When Na4ZnCdS4 [I222] is calculated with r2SCAN, the volume is 22.3 Å³/atom. When a FeB(0 0 1) slab [Cmcm] (thickness t = 7.4 Å) is calculated with PBEsol, the net moment is 0.67 μB/atom.